(100)-oriented tetragonal BaZnTiSe$_4$ surface (space group P4/nbm), 12.2 Å slab; r2SCAN+D3(BJ); conduction band minimum below the vacuum level: 4.09 eV
monoclinic HfZn$_3$Al$_2$Ga (space group C2/m); DFT (r2SCAN); bulk modulus: 88 GPa
tetragonal ThCuPO (space group P4/nmm); DFT-PBEsol; electronic DOS in a window of about ±0.2 eV centered on the Fermi energy: 0.058 states/eV per atom
(110)-oriented orthorhombic NiBiTe surface (space group Pmn2$_1$), 12.7 Å slab; DFT (r2SCAN); surface energy per unit area: 0.44 J/m^2
Zr3Rh2AuAl3 (space group P-62m), neutral N interstitial, 27-atom cell, from the pure elements; DFT (r2SCAN); formation energy E$_f$: -0.91 eV
orthorhombic Cd$_3$Zn$_2$S$_3$Se$_2$ (space group Imm2); hybrid DFT (HSE06); theoretical minimum direct band gap: 1.927 eV
Ti2RhPtCu2Al2 (space group P-4m2); r2SCAN+SOC; electronic DOS in a window of about ±0.4 eV centered on the Fermi energy: 0.520 states/eV per atom
GdFeC2 (space group Amm2), (010) surface, 13.5 Å film; DFT-PBEsol (remark: doubtful); magnetic moment: 1.83 μ_B/atom
(100)-oriented monoclinic RbZnInAs$_2$ surface (space group C2/m), 20.2 Å slab; hybrid DFT (HSE06); surface energy per unit area: 0.38 J/m^2
roquesite (copper indium disulfide), bromine substituting for sulfur, substituted fraction x = 1/16; r2SCAN+SOC; ΔE$_{sub}$: 1.29 eV
(010)-oriented orthorhombic chromium diarsenide surface (space group Cmc2$_1$), 5.7 Å slab; BLYP+U; theoretical energy band gap: 0.00 eV
Ir2Co (space group C2/m), (100) surface, 4.7 Å film; r2SCAN+rVV10; electron work function: 5.11 eV
RaCa2Sb2 (space group P-3m1); HISS+SOC; theoretical minimum direct band gap: 2.311 eV; hole effective mass (harmonic mean over directions): 0.467 m₀
hexagonal SrCaNi$_4$Sn$_2$ (space group P$\bar{6}$m2), zinc substituting for tin, 25% Zn doping; DFT (r2SCAN); lattice parameter a: 4.292 angstrom; cell length c: 10.11 angstrom; ⟨d⟩ from the doped site to its 6 NNs: 2.491 angstrom; change in cell volume per atom: -2.288 %
(010)-oriented monoclinic aluminium telluride surface (space group Cc), 6.3 Å slab; DFT (LDA); conduction band minimum below the vacuum level: 4.08 eV
rhombohedral Ga$_2$B$_5$P$_6$Sb (space group R3m), neutral vacant gallium site (4-fold site), 42-atom cell, chemical potentials of the pure elements; optPBE-vdW (remark: doubtful: it includes the strain energy of another functional's geometry); formation energy E$_f$: 1.20 eV
monoclinic Ta$_2$W$_2$Se$_7$Te (space group Pm), neutral selenium self-interstitial, 24 atoms per supercell; rev-vdW-DF2; electronic DOS in a window of about ±0.4 eV centered on the Fermi energy: 0.357 states/eV per atom
rhombohedral NaAl$_{11}$N$_{12}$ (space group R3), far configuration; SOGGA (remark: doubtful: it includes the strain energy of another functional's geometry); E$_{int}$ of the pair (< 0 for attraction): -0.666 eV
monoclinic Sn$_6$Se$_5$ (space group C2/m); PET-OMAD-S (machine-learned potential); bulk modulus: 36 GPa
hexagonal tricopper germanide (space group P6$_3$/mmc); DFT-PBEsol; V/N: 12.2 Å^3/atom
monoclinic MgGaAlO$_4$ (space group C2/m), germanium substituting for gallium, substituted fraction x = 1/6; DFT (r2SCAN); lattice parameter a: 9.366 angstrom; b-axis length: 2.835 angstrom; cell length c: 9.576 angstrom; ⟨d⟩ from the doped site to its 6 NNs: 2.069 angstrom; change in cell volume per atom: 1.493 %
(110)-oriented thortveitite-type cobalt(II) pyrophosphate surface, 10.0 Å slab; LDA+U; magnetic moment: 0.55 μ_B/atom
rhombohedral Y$_2$Rh$_3$Au (space group R$\bar{3}$m), indium substituting for gold, substituted fraction x = 1/4; DFT (r2SCAN); electronic DOS in a window of about ±0.4 eV centered on the Fermi energy: 0.723 states/eV per atom
theta-aluminium oxide, germanium substituting for aluminum (4-fold site), substituted fraction x = 1/24; DFT (LDA); total magnetic moment per cell: 1 Bohr magnetons; max. atomic spin moment m$_s$: 0.157 Bohr magnetons
tetragonal BaMgPtGe$_2$ (space group I$\bar{4}$m2); HSE03; electronic DOS in a window of about ±0.2 eV centered on the Fermi energy: 0.346 states/eV per atom
(10$\bar{1}$0)-oriented hexagonal Fe$_3$Al$_2$Ge surface (space group P6$_3$/mmc), 8.4 Å slab; HSEsol; electron work function: 4.35 eV
B2 Ce1 Co3 (space group P6/mmm), Co-site Al, 1 in 18; DFT (r2SCAN); lattice parameter a: 5.038 angstrom; cell length c: 2.988 angstrom; ⟨d⟩ from the doped site to its 4 NNs: 2.264 angstrom; change in cell volume per atom: 1.154 %
calcite-type aluminium orthoborate (space group R$\bar{3}$c); DFT (LDA); theoretical widest DOS gap near the Fermi level E$_F$: 5.692 eV; theoretical ε(lowest unoccupied) − ε(highest occupied): 5.692 eV
hexagonal Sc$_3$C$_2$Sb (space group P6$_3$/mmc), neutral vacant carbon site, 36-atom cell, chemical potentials of the pure elements; DFT (r2SCAN); formation energy E$_f$: 0.03 eV
(010)-oriented orthorhombic K$_2$VCl$_3$F surface (space group Immm), 4.9 Å slab; PBEsol+DMFT (remark: not the ground state); maximum long-time d-shell magnetic moment in the paramagnetic phase: 2.962 Bohr magnetons; largest unscreened (instantaneous) d-shell local moment: 3.011 Bohr magnetons
triclinic Hf$_2$NbWC$_3$ (space group P$\bar{1}$); DFT (LDA); electronic DOS in a window of about ±0.4 eV centered on the Fermi energy: 0.358 states/eV per atom
Hf2PtNiSi2 (space group R3m), Ag substituting for Pt, 1 in 4; DFT (r2SCAN); lattice parameter a: 4.188 angstrom; cell length c: 20.57 angstrom; ⟨d⟩ from the doped site to its 8 NNs: 2.639 angstrom; change in cell volume per atom: 0.333 %